Compound  Symmetry  Functional  Result
La$_2$YMg$_5$  I4/mmm, tetragonal  DFT (r2SCAN)  11 component of the elastic stiffness tensor in Voigt notation 68.9 GPa; 12 component of the elastic stiffness tensor in Voigt notation 4.7 GPa; 13 component of the elastic stiffness tensor in Voigt notation 34.0 GPa; 33 component of the elastic stiffness tensor in Voigt notation 50.1 GPa; 44 component of the elastic stiffness tensor in Voigt notation 36.3 GPa; 66 component of the elastic stiffness tensor in Voigt notation 6.9 GPa
Ba$_2$Pd$_2$Pt  Immm, orthorhombic  DFT (r2SCAN)  44 component of the elastic stiffness tensor in Voigt notation 13.7 GPa; 55 component of the elastic stiffness tensor in Voigt notation 9.9 GPa; 66 component of the elastic stiffness tensor in Voigt notation 33.7 GPa
La$_3$Mn$_4$Sn$_4$  Immm, orthorhombic  DFT (r2SCAN)  11 component of the elastic stiffness tensor in Voigt notation 131 GPa; 12 component of the elastic stiffness tensor in Voigt notation 48.5 GPa; 13 component of the elastic stiffness tensor in Voigt notation 35.0 GPa; 22 component of the elastic stiffness tensor in Voigt notation 103 GPa; 23 component of the elastic stiffness tensor in Voigt notation 29.8 GPa; 33 component of the elastic stiffness tensor in Voigt notation 136 GPa
CsOH·2H$_2$O  Pca2$_1$, orthorhombic  DFT (r2SCAN)  44 component of the elastic stiffness tensor in Voigt notation 5.0 GPa; 55 component of the elastic stiffness tensor in Voigt notation 9.3 GPa; 66 component of the elastic stiffness tensor in Voigt notation 10.5 GPa
CuNiP2O7  C2  r2SCAN+U  46 component of the elastic stiffness tensor in Voigt notation 13.7 GPa
Ca$_6$ZnGa$_5$  Cmmm, orthorhombic  DFT (r2SCAN)  44 component of the elastic stiffness tensor in Voigt notation 44.8 GPa; 55 component of the elastic stiffness tensor in Voigt notation 44.9 GPa; 66 component of the elastic stiffness tensor in Voigt notation 14.7 GPa
SrPtZnSi$_2$  I$\bar{4}$m2, tetragonal  DFT (r2SCAN)  11 component of the elastic stiffness tensor in Voigt notation 173 GPa; 12 component of the elastic stiffness tensor in Voigt notation 47.7 GPa; 13 component of the elastic stiffness tensor in Voigt notation 73.5 GPa; 33 component of the elastic stiffness tensor in Voigt notation 179 GPa; 44 component of the elastic stiffness tensor in Voigt notation 67.3 GPa; 66 component of the elastic stiffness tensor in Voigt notation 39.6 GPa
Ba2Lu2O5  Ima2  DFT (r2SCAN)  11 component of the elastic stiffness tensor in Voigt notation 147 GPa; 12 component of the elastic stiffness tensor in Voigt notation 78.2 GPa; 13 component of the elastic stiffness tensor in Voigt notation 65.0 GPa; 22 component of the elastic stiffness tensor in Voigt notation 167 GPa; 23 component of the elastic stiffness tensor in Voigt notation 59.8 GPa; 33 component of the elastic stiffness tensor in Voigt notation 162 GPa